Computed values

| crystal | system | theory | remark | result |
|---|---|---|---|---|
| Cd-doped 4H-SiC (P6₃mc, 1.3×10²¹ cm⁻³, 2.78% of Si sites substituted) | charge-neutral periodic doping, hexagonal site bonded to 4 carbon atoms, cell fixed to the undoped r2SCAN lattice, dopant site symmetry 3m, no spin-orbit interaction | HSE06 on r2SCAN geometries | not checked against measurements; another form is close in energy, and other methods may prefer it | doping-induced conduction band edge shift (aligned at the host cores) 0.136 eV; band-unfolding weight of the CBM state 95 %; Cd share of the CB edge 1.5 %; CB edge exchange splitting (minority spin minus majority spin) 0.027 eV |
| 2H-phase MoTe₂ (P63/mmc) with 12.5% substitution of V for Mo (dopant density 1.6×10²¹ cm⁻³) | layered crystal in bulk form, neutral dopant superlattice, r2SCAN+rVV10 cell parameters of the undoped host, SOC excluded | HSE06 on r2SCAN+rVV10 geometries | not checked against measurements | doping-induced conduction band edge shift (aligned at the host cores) 0.053 eV; band-unfolding weight of the CBM state 86 %; V share of the CB edge 12 %; CB edge exchange splitting (minority spin minus majority spin) 0.192 eV |
| cadmium-doped SiGe (F-43m) with a dopant concentration of 7.3×10²⁰ atoms/cm³ (3.12% of the silicon replaced) | ordered alloy, periodic dopants in charge state q = 0, undoped lattice parameters from r2SCAN, w/o SOC | HSE06 on r2SCAN geometries | not checked against measurements; its carriers are neither clearly free nor bound | doping-induced conduction band edge shift (aligned at the host cores) 0.067 eV; band-unfolding weight of the CBM state 97 %; Cd share of the CB edge 0.9 % |
| 7.6×10²⁰ cm⁻³ Tl-doped SiC (polytype 3C, F-43m, Si-site dopant fraction 1.56%) | without spin-orbit coupling, periodic arrangement of neutral dopant atoms, undoped bulk r2SCAN cell dimensions | TASK on r2SCAN geometries | not checked against measurements; its carriers are neither clearly free nor bound | doping-induced conduction band edge shift (aligned at the host cores) 0.082 eV; band-unfolding weight of the CBM state 96 %; Tl share of the CB edge 1.4 %; CB edge exchange splitting (minority spin minus majority spin) 0.003 eV |
| 2H-WSe2 (P63/mmc) with Ti on 12.5% of the W sites (2.0×10²¹ cm⁻³) | bulk layered crystal, periodic array of neutral dopants, at the undoped r2SCAN+rVV10 lattice, no spin-orbit coupling | LAK on r2SCAN+rVV10 geometries | not checked against measurements; its carriers are neither clearly free nor bound | doping-induced conduction band edge shift (aligned at the host cores) 0.139 eV; band-unfolding weight of the CBM state 94 %; Ti share of the CB edge 5.4 % |